{"formula": "Nd2GeCl2", "sg": "#164", "xc": "r2SCAN+rVV10", "average net Bader charge per Nd atom [e]": 1.74, "average net Bader charge per Ge atom [e]": -1.89, "average net Bader charge per Cl atom [e]": -0.79}
{"formula": "CuAlI2Cl2", "sg": "C2", "xc": "r2SCAN+rVV10", "average net Bader charge per Cu atom [e]": 0.51, "average net Bader charge per Al atom [e]": 2.33, "average net Bader charge per I atom [e]": -0.62, "average net Bader charge per Cl atom [e]": -0.80}
{"formula": "BaYCuS3", "sg": "#11", "xc": "r2SCAN", "average net Bader charge per Ba atom [e]": 1.48, "average net Bader charge per Y atom [e]": 2.02, "average net Bader charge per Cu atom [e]": 0.42, "average net Bader charge per S atom [e]": -1.31}
{"formula": "Cs2TaSeBr5", "sg": "#107", "xc": "r2SCAN+rVV10", "average net Bader charge per Cs atom [e]": 0.85, "average net Bader charge per Ta atom [e]": 2.17, "average net Bader charge per Se atom [e]": -0.75, "average net Bader charge per Br atom [e]": -0.62}